Calculated properties

Ge1 Si11 (Fmm2), substitutional Ga on the Si site (site 6 of 8), 1 out of 33; PBEsol; computed occupied-unoccupied gap 0.000 eV
BaCuCrTe3 (P21/m); LDA; computed occupied-unoccupied gap 0.000 eV
ordered Mg2Si0.25Sn0.75 (Pm-3m), substitutional Bi on the Sn site, 1 out of 6; HSE06; computed occupied-unoccupied gap 0.000 eV
Fr2RbScF6 (Fm-3m), Ti substituting for Sc, 1 in 4; DD-r2SCANH; computed occupied-unoccupied gap 6.454 eV; total magnetization of the cell 1 μ_B; highest spin moment of any atom 0.914 μ_B
LiNbO3-type zinc metastannate (R3c), substitutional Ru on the Sn site, 1 out of 8; HSE06; computed occupied-unoccupied gap 2.113 eV; total magnetization of the cell 2 μ_B; highest spin moment of any atom 1.620 μ_B
2H-tungsten ditelluride, substitutional Zr on the W site, 1 out of 8; HSE06; computed occupied-unoccupied gap 0.000 eV
CdHg4Se3Te2 (Cm), neutral Hg vacancy (site 1 of 4), 30-atom cell; MS0; computed occupied-unoccupied gap 0.000 eV
kesterite Cu2ZnSnSe4 (I-4), Hf substituting for Cu (site 1 of 2), 1 in 10; HSE06; computed occupied-unoccupied gap 0.000 eV